rVV10 predicts that a neutral Bi-on-Te antisite defect in BiLaTe (space group Pnma, #62) (24-atom cell, μi = μi(pure element)) (remark: doubtful: it includes the strain energy of another functional's geometry) has a defect formation enthalpy ΔHf of 1.6 eV.
r²SCAN+SOC gives a neutral Pd-on-Nb antisite defect in Pd9Nb2Sb (space group P4/mmm, #123) (24-atom cell, μi = μi(pure element)) (remark: doubtful: it includes the strain energy of another functional's geometry) a defect formation enthalpy ΔHf of 0.5 eV.
MS1 gives a neutral As monovacancy (site 1 of 3) in Cu3MgSr2As4 (space group P-4m2, #115) (40-atom cell, μi = μi(pure element)) (remark: doubtful: it includes the strain energy of another functional's geometry) a defect formation enthalpy ΔHf of 0.9 eV.
MACE-MPA-0 (machine-learned potential) gives a neutral Mg vacancy (next to 7 Cu, 1 Ir and 6 Mg) in Mg3IrCu2 (space group P-3m1) (48-atom cell, from the pure elements) a defect formation enthalpy ΔHf of 1.1 eV.
GGA-PBEsol gives a neutral Y monovacancy in Cu6Y2Ca (space group P6/mmm, #191) (27-atom cell, μi = μi(pure element)) a defect formation enthalpy ΔHf of 3.2 eV.
AM05 gives a neutral Mg vacancy (next to 10 Mg and 2 Y) in Mg14YMn (space group P-6m2) (32-atom cell, from the pure elements) (remark: doubtful: it includes the strain energy of another functional's geometry) a defect formation enthalpy ΔHf of 0.9 eV.
GGA-PBEsol predicts that a neutral Rh-on-Ge antisite defect in Rh5Ba2Ge4 (space group Fmmm, #69) (33-atom cell, μi = μi(pure element)) has a defect formation enthalpy ΔHf of 2.2 eV.
GGA-PBEsol predicts that a neutral Ir monovacancy in Cu3Ir (space group P63/mmc, #194) (24-atom supercell, Cu-rich conditions) has a defect formation enthalpy ΔHf of 1.1 eV.
BLYP gives a neutral Ni monovacancy (site 2 of 2) in G-phase Al16Ni7Ti6 (29-atom cell, μi = μi(pure element)) (remark: doubtful: it includes the strain energy of another functional's geometry) a defect formation enthalpy ΔHf of 2.2 eV.
PET-MAD-S 1.6 (machine-learned potential) gives a neutral Ge monovacancy in Rh3BaGe2 (space group Imma, #74) (36-atom cell, μi = μi(pure element)) a defect formation enthalpy ΔHf of 2.9 eV.
HSE predicts that the neutral Hg self-interstitial in AlHgCsF6 (space group P312, #149) (27-atom cell, μi = μi(pure element)) (remark: doubtful: it includes the strain energy of another functional's geometry) has a defect formation enthalpy ΔHf of 0.7 eV.
PET-OMat-S (machine-learned potential) gives a neutral Al-on-Cu antisite in CrCuAl (space group P4/nmm) (24-atom cell, from the pure elements) a defect formation enthalpy ΔHf of 0.3 eV.
SCAN+rVV10 gives a neutral Pt-on-Al antisite in Y2PtAl (space group P4/mmm) (32-atom cell, from the pure elements) (remark: doubtful: it includes the strain energy of another functional's geometry) a defect formation enthalpy ΔHf of -1.7 eV.
PBEsol+D3(BJ) gives the neutral In self-interstitial in AlGa4In3As8 (space group Cm, #8) (32-atom cell, μi = μi(pure element)) (remark: doubtful: it includes the strain energy of another functional's geometry) a defect formation enthalpy ΔHf of 2.5 eV.
LAK gives a neutral Ru monovacancy (site 1 of 2) in Al16Ru7Ti6 (space group Fm-3m, #225) (29-atom cell, μi = μi(pure element)) (remark: doubtful: it includes the strain energy of another functional's geometry) a defect formation enthalpy ΔHf of 1.7 eV.
HSE predicts that a neutral Nb-on-Sn antisite (10-fold site) in NbSn5 (space group Pmma) (24-atom cell, Sn-rich) (remark: doubtful: it includes the strain energy of another functional's geometry) has a defect formation enthalpy ΔHf of -0.1 eV.
DFT-LDA gives a neutral H interstitial in CaSc2In9 (space group P4/mmm) (24-atom cell, from the pure elements) (remark: doubtful: it includes the strain energy of another functional's geometry) a defect formation enthalpy ΔHf of 0.1 eV.
GGA-PBEsol predicts that a neutral Mg-on-Zn antisite (site 2 of 3) in MgHgZn3Te5 (space group Cm) (30-atom cell, from the pure elements) has a defect formation enthalpy ΔHf of -0.9 eV.
r²SCAN+D4 gives a neutral Sb vacancy in a sheet of InSbSe3 (35-atom cell, from the pure elements) a defect formation enthalpy ΔHf of 1.7 eV.
PET-MAD-S 1.6 (machine-learned potential) predicts that a neutral Zr-on-Pd antisite (site 2 of 5) in ZrPd14In (space group P4/mmm) (32-atom cell, from the pure elements) has a defect formation enthalpy ΔHf of -3.4 eV.
rev-vdW-DF2 gives a neutral As interstitial in Te3As4 (space group C2/m) (42-atom cell, As-rich) a defect formation enthalpy ΔHf of 1.8 eV.
r²SCAN+D3(BJ) predicts that the neutral Au self-interstitial in AuAgK4P2 (space group C2/m, #12) (32-atom cell, μi = μi(pure element)) (remark: doubtful) has a defect formation enthalpy ΔHf of 1.7 eV.
r²SCAN+SOC gives a neutral Te monovacancy (next to 1 Cd and 3 Mg) in Cd3Mg2S3Te2 (space group Cm, #8) (30-atom cell, μi = μi(pure element)) (remark: doubtful: it includes the strain energy of another functional's geometry) a defect formation enthalpy ΔHf of 3.3 eV.
GGA-PBEsol predicts that a neutral W monovacancy in WMnO4 (space group P-1, #2) (36-atom cell, μi = μi(pure element)) has a defect formation enthalpy ΔHf of 4.0 eV.